DFT (PBEsol) predicts that the (101) surface of CaV2Ga4 (I4/mmm) (4.0 Å film) has an E<sub>surf</sub> of 1.52 J m⁻².
DFT (PBEsol) predicts that a Pb atom occupying a Sb lattice site (4-fold site) in LaIrPdSb<sub>2</sub> (Cmme) (on 1 of 12 sublattice sites) has an electronic DOS in a window of about ±0.4 eV centered on the Fermi energy of 0.456 states/eV per atom.
DFT (PBEsol) gives Ti3Pt2NiGe3 (Imm2) (remark: doubtful) an electron effective mass m* of 1.46 m₀.
r²SCAN+rVV10 gives Au substituting for Rh (site 1 of 3) in La2Rh5B4 (Fmmm) (1 in 15) an electronic DOS in a window of about ±0.4 eV centered on the Fermi energy of 0.373 states/eV per atom.
HSE03 predicts that Mg<sub>6</sub>CoSn<sub>2</sub> (P-62m) has an electronic DOS in a window of about ±0.4 eV centered on the Fermi energy of 0.310 states/eV per atom.
DFT (PBEsol) predicts that potassium cyanamide (C2/m) has a theoretical energy gap of 3.38 eV.
DFT (LDA) gives the (11-20) surface of HgZn2S2Se (R3m) (7.9 Å film) an electron affinity (EA) of 4.30 eV.
GAM predicts that a (010)-oriented Zn<sub>3</sub>SeTe<sub>2</sub> surface (Cc) (6.3 Å thick layer) has a theoretical smallest direct gap of 1.726 eV.
BEEF-vdW gives the neutral La vacancy in LaNi<sub>4</sub>Au (P-6m2) (vs. pure elements, 36 atoms/cell) (remark: doubtful: it includes the strain energy of another functional's geometry) a formation energy E<sub>f</sub> of 3.33 eV.
mTASK predicts that the neutral O vacancy (site 3 of 4) in CdZn<sub>6</sub>O<sub>7</sub> (Imm2) (28-atom host supercell) has a theoretical largest gap near E<sub>F</sub> of 1.766 eV and a theoretical E<sub>gap</sub> (HOMO-LUMO) of 1.766 eV.
DFT (PBEsol) predicts that a Ni atom occupying a Ru lattice site in La<sub>5</sub>Ru<sub>2</sub>Au (Fmmm) (on 1 of 8 sublattice sites) has an energy of substitution of 0.15 eV.
MACE-MPA-0 (machine-learned potential) predicts that W<sub>2</sub>CoPt (I4/mmm) has a volume per atom of 14.3 Å^3/atom.